DFT results

HfAgZn (P-6m2) was studied in r2SCAN meta-GGA, where its product of resistivity and electron mean free path in the ab plane equals 21.14 10⁻¹⁶ Ω m² and its ρλ product along [001] equals 5.820 10⁻¹⁶ Ω m².

Within optB86b-vdW, SrMn2Bi2 (I4/mmm) (at 0.5 GPa) is found to have an atomic volume of 26 Å3/atom.

Within DFT-LDA, ZnTlAs3O6 (R3) is found to have an atomic volume of 16 Å3/atom.

Within PBE0, CsAcSe2 (P63/mmc) is found to have a calculated minimum vertical band gap of 4.178 eV.

Within r²SCAN+SOC, TlMgGaCl6 (P312) is found to have an electron effective mass of 1.04 m_0.

ordered K0.25Rb0.75AgSe (I4mm) was studied in GGA-PBEsol, where its ΔHf equals -0.6 eV atom⁻¹.

Within r2SCAN meta-GGA, SrRh3Sn2 (P6mm) is found to have a ΔHf of -0.6 eV atom⁻¹.

Within MACE-MPA-0 (machine-learned potential), CsZnP (P63/mmc) is found to have an atomic volume of 30 Å3/atom.

In5GaAs2Sb4 (Cm) was studied in HSE06 hybrid DFT, where its ΔHf equals -0.3 eV atom⁻¹.

Within SevenNet-l3i5 (machine-learned potential), Ti4WRu3 (P4/mmm) is found to have a ΔHf of -0.6 eV atom⁻¹.

Within HSE06 hybrid DFT, ordered PtSe0.5S0.5 (Fmmm) (remark: without LO-TO splitting) is found to have a highest optical phonon frequency at Γ of 408 cm⁻¹.

ordered Rb0.5K0.5S0.5Se0.5 (P3m1) was studied in PET-OMat-S (machine-learned potential), where its maximum zone-centre vibrational frequency of the computational cell equals 349.5 cm⁻¹.

Within optB88-vdW, CGe4Si (P3m1) is found to have an electronic density of states near the Fermi level (within about 0.2 eV) of 0.077 states/eV per atom.

Within SevenNet-0 (machine-learned potential), RbScC2O6 (R-3) is found to have an elastic stiffness coefficient c44 of 11.15 GPa, a ν_VRH of 0.290, a longitudinal sound velocity vl (polycrystalline) of 4.862 km s⁻¹, a polycrystalline shear wave velocity of 2.645 km s⁻¹ and a θD from the mean sound velocity of 362.7 K.

Within HSE06 hybrid DFT, ordered K0.5Rb0.5AlS2 (Pm) is found to have a mean bond length at the Rb site for 12-fold coordination of 3.780 angstrom and a mean bond length at the K site for 12-fold coordination of 3.794 angstrom.

Within GGA-PBEsol, CuAl3P2Se2 (P-4m2) is found to have a bulk modulus of 80 GPa.

MoZr2TiN4 (Pmm2) was studied in GGA-PBEsol, where its minimum optical phonon frequency ω_min at the Γ point (imaginary modes negative) equals -158.3 cm⁻¹.

Within vdW-DF-cx, SrN3I (P21/m) is found to have a ΔHf of -1.1 eV atom⁻¹.

LuAuSi (P63/mmc) was studied in GGA-PBEsol (remark: without LO-TO splitting), where its highest optical phonon frequency at Γ equals 342 cm⁻¹.

Within PET-OMat-S (machine-learned potential), CdO (Fm-3m) (+1.2% biaxial strain in the (001) plane) is found to have a ΔE vs. the undeformed cell of 1.820 meV/atom and a mean in-plane stress σ∥ (positive = tensile) of 1.765 GPa.

Al6P2As3Sb (Pmm2) was studied in HSE06 hybrid DFT, where its calculated bandgap energy equals 1.3 eV.

tellurium trioxide (R-3c) (-1.6% biaxial strain in the (10-10) plane) was studied in GGA-PBEsol, where its static εr equals 14.

Within GGA-PBEsol, SnSiGe3O9 (C2) is found to have an atomic volume of 12 Å3/atom.

ordered Ga0.2Al0.8As0.8Sb0.2 (I-4m2) was studied in r2SCAN meta-GGA, where its atomic volume equals 24 Å3/atom.

γ-TiCu (+2.4% biaxial strain in the (100) plane) was studied in DFT-LDA, where its minimum optical phonon frequency ω_min at the Γ point (imaginary modes negative) equals 190.3 cm⁻¹.

Be5MgS4Te2 (P3m1) was studied in r2SCAN meta-GGA, where its atomic volume equals 18 Å3/atom.

Sr2GaNbO6 (I4/m) was studied in PET-OMAD-S (machine-learned potential) (remark: doubtful: the cell is unstable against strain in DFT), where its bulk modulus equals 164 GPa.

Within GGA-PBEsol, Lu2ScBiO6 (R3) is found to have a bulk modulus of 151 GPa.

Within rev-vdW-DF2, TiMoSi4 (C2/m) is found to have an electronic density of states near the Fermi level (within about 0.2 eV) of 0.333 states/eV per atom.

Within GGA-PBEsol, ordered Ti0.25Hf0.75B (Pmm2) is found to have a bulk modulus of 202 GPa.

Hf3Rh6Zn2Ga (Immm) (at 5 GPa) was studied in r2SCAN meta-GGA, where its minimum optical phonon frequency ω_min at the Γ point (imaginary modes negative) equals 89.86 cm⁻¹.

MgZnGe2As4 (Pc) was studied in r²SCAN+rVV10, where its hole effective mass (harmonic mean over directions) equals 0.179 m_0 and its energy relative to the composition-weighted average of ZnGeAs2 and MgGeAs2 in their Pna21 forms equals 8.787 meV/atom.